formula & space group & system & theory & energy relative to the unstrained structure [meV atom⁻¹] & direction-averaged in-plane stress σ_ip (positive for tension) [GPa] \\
\hline
Ga₂AlP₃ & I4̄m2 & +0.75% biaxial strain in the (001) plane & GFN1-xTB (tight binding) & 0.786 & 0.755 \\